First-principles data

AlB$_3$N$_4$ (space group P6$_3$mc) was studied in DFT-r2SCAN, where its crystal density equals 3.436 g/cm³, its mean nearest-neighbor separation equals 1.617 Å, its length of lattice vector a equals 5.430 Å, its lattice constant c equals 4.369 Å, its average nearest-neighbor distance around Al (CN = 4) equals 1.814 Å and its average nearest-neighbor distance around B (CN = 4) equals 1.606 Å. Within vdW-DF-cx, a (010) film of MnNb (about 11 Å thick ({110} on the underlying cubic axes)) is found to have a work function φ of 4.22 eV. A sheet of ordered WTe$_{1.5}$S$_{0.5}$ was studied in r²SCAN+rVV10, where its IP equals 4.97 eV. Within EAM (force field), Ni$_2$PdCo (space group C2/m) is found to have a bulk elastic modulus of 159 GPa. The (100) surface of TaNbN (space group P4/nmm) (4.7 Å film) was studied in DFT-r2SCAN, where its surface energy σ equals 2.65 J/m^2. a RuCoNa$_2$O$_4$(0 1 0) slab (space group C2/m) (7.6 Å film) was studied in DFT-PBE, where its work function φ equals 3.39 eV. A neutral Se monovacancy ($\mathrm{V_{Se}}$) (next to 2 Ta and 1 Zr) in a sheet of TaZrHfSe$_6$ (27-atom cell) was studied in DFT-PBEsol, where its work function φ equals 4.93 eV. InAlSc$_4$N$_6$ (space group C2/m) was studied in CHGNet 0.3.0 (machine-learned potential), where its volume per atom equals 11.2 Å^3/atom. GaN (space group C2/m) was studied in DFT-HSE06, where its calculated energy band gap equals 1.83 eV. As measured, GaN (P63mc) has a band gap of 3.45 eV (298 K, direct). Within MACE-MPA-0 (machine-learned potential), a neutral Fe monovacancy ($\mathrm{V_{Fe}}$) (next to 3 Co, 10 Fe and 1 Pt) in Fe$_6$CoPt (space group R$\bar{3}$m) (32-atom cell, from the pure elements) is found to have an E$_{form}$ of 2.08 eV. Within DFT-HSE06, Al$_2$CrMnO$_4$Cl$_4$ (space group Fmm2) is found to have a net spin moment of 0.58 μB/atom. Within SevenNet-l3i5 (machine-learned potential), Ni$_3$Fe$_6$RuIr$_2$ (space group Cmmm) is found to have a highest Γ-point phonon frequency of the simulation cell of 308.9 cm-1.